Calculated properties

r2SCAN gives Zn substituting for Pt (site 2 of 2) in TaPt3 in Pmmn (16.7% Zn) a density of electronic states g(E) within roughly 0.4 eV on either side of the Fermi level of 0.411 states/eV per atom. PBEsol predicts that Pt substituting for Co in hcp Co in P63/mmc (2.78% Pt) has a density of electronic states g(E) within roughly 0.4 eV on either side of the Fermi level of 0.966 states/eV per atom, a spin polarisation in the vicinity of the Fermi level of -50.06 %, a total spin moment ms of the cell of 56.35 Bohr magnetons and a highest spin magnetic moment among all atomic sites of 1.619 Bohr magnetons. revPBE gives Sn₃Si₅ in P3m1, no. 156 a density of electronic states g(E) within roughly 0.4 eV on either side of the Fermi level of 0.197 states/eV per atom. WC predicts that substitutional fluorine on the oxygen site (F_O) (next to 1 Ti and 1 W) in WTiO₅ in Pmn2₁, no. 31 (x_F = 10%) has a density of electronic states g(E) within roughly 0.4 eV on either side of the Fermi level of 0.228 states/eV per atom.